First-principles data

* reaction Ru(C6H6)(chd)* → Ru(C6H6)* + chd* on Ru(0001) precovered with 7.5 NH per nm², 1.59 nm² cell, chd: 1,3-cyclohexadiene: rev-vdW-DF2 (remark: this method missed its lab check on clean surfaces' barriers; the clean surface's value is doubtful; DFT didn't follow the whole path; it binds differently on the clean surface) ΔΔE_TS (covered − clean, each vs. gas phase) 1.65 eV
* the reaction H2* → 2 H* on Mo(110) precovered with 2.9 (CH3)3CN per nm², 1.75 nm² cell: rev-vdW-DF2 (remark: this method missed its lab check on clean surfaces' barriers; the clean surface's cell may differ in width) ΔΔE_TS (covered − clean, each vs. gas phase) 0.02 eV
* reaction dmap* → CH3N(CH3)CH2C(CH3)O* + H* on Ni/Si-terminated NiSi(111) precovered with 10.4 O per nm², 1.16 nm² cell, dmap: 1-dimethylamino-2-propoxide: optB88-vdW//rev-vdW-DF2 (remark: the same calculation in rev-vdW-DF2 missed its lab check on clean surfaces' barriers; the layer has a lower arrangement that the search missed; the surface itself rearranges; the layer rearranges into a lower form than its reference; the search may have missed a lower arrangement of the layer; may include a further rebuilding of the surface) ΔΔE_TS (covered − clean, each vs. gas phase) -0.24 eV
* the reaction SiH2I2* → SiHI2* + H* on Si-terminated tetragonal MoSi2(112) precovered with 12.1 O per nm², 1.24 nm² cell: r2SCAN+rVV10//rev-vdW-DF2 (remark: the same calculation in rev-vdW-DF2 missed its lab check on clean surfaces' barriers; the layer has a lower arrangement that the search missed; the surface itself rearranges; may include a further rebuilding of the surface; it binds differently on the clean surface) ΔΔE_TS (covered − clean, each vs. gas phase) 0.74 eV
* reaction AlH3(N(CH3)3)* → AlH3* + N(CH3)3* on Al/Ni-terminated NiAl(110) precovered with 3.2 CH2CHCH2 per nm², supercell area of 0.94 nm²: rev-vdW-DF2 (remark: this method missed its lab check on clean surfaces' barriers; only an estimate, as no saddle converged; the clean surface's value is doubtful) ΔΔE_TS (covered − clean, each vs. gas phase) 0.07 eV
* the reaction RhCp(CO)2* → Rh(CO)2* + (Cp)* on Rh(111) precovered with 3.8 NH per nm², 1.57 nm² cell: optB88-vdW//rev-vdW-DF2 (remark: the same calculation in rev-vdW-DF2 missed its lab check on clean surfaces' barriers; DFT didn't follow the whole path; the clean surface's value is doubtful; it binds differently on the clean surface) ΔΔE_TS (covered − clean, each vs. gas phase) 0.39 eV
* CH3CCHCCH3(ads) → CH3CCHCCH2(ads) + H(ads) on θ-CuAl2(001) (Al termination, O precoverage 10.9 nm⁻²), supercell area of 1.46 nm²: optB88-vdW//rev-vdW-DF2 (remark: the same calculation in rev-vdW-DF2 missed its lab check on clean surfaces' barriers; the layer has a lower arrangement that the search missed; the barrier may be too high, as the path starts above the reactants' lowest state; the surface itself rearranges; the layer rearranges into a higher form than its reference, and a lower one may exist; may include a further rebuilding of the surface) ΔΔE_TS (covered − clean, each vs. gas phase) 1.25 eV
* reaction Ir(acac)3* → Ir(CH3C(O)CC(CH3)O)(acac)2* + H* on Ir(111) precovered with 15.5 Si per nm², 1.61 nm² cell, acac: acetylacetonate: RPBE//rev-vdW-DF2 (remark: it binds differently on the clean surface; the clean surface's cell may differ in width) ΔΔE_TS (covered − clean, each vs. gas phase) 0.89 eV
* the reaction Ni(CH2CHCH2)(Cp)* → Ni(cyclo[CCHCHCHCH])(CH2CHCH2)* + H* on Si-terminated NiSi2(111) precovered with 5.2 I per nm², 1.15 nm² cell: r2SCAN+rVV10//rev-vdW-DF2 (remark: the same calculation in rev-vdW-DF2 missed its lab check on clean surfaces' barriers; the surface itself rearranges; DFT didn't follow the whole path; it binds differently on the clean surface) ΔΔE_TS (covered − clean, each vs. gas phase) 1.93 eV
* the reaction HBr* → Br* + H* on Si-terminated C54-TiSi2(111) precovered with 8.8 Br per nm², 1.36 nm² cell: optB88-vdW//rev-vdW-DF2 (remark: the same calculation in rev-vdW-DF2 missed its lab check on clean surfaces' barriers; the layer has a lower arrangement that the search missed; the surface itself rearranges; the layer rearranges into a higher form than its reference, and a lower one may exist; the search may have missed a lower arrangement of the layer; may include a further rebuilding of the surface; the layer is metastable; the clean surface's value is doubtful) ΔΔE_TS (covered − clean, each vs. gas phase) 0.94 eV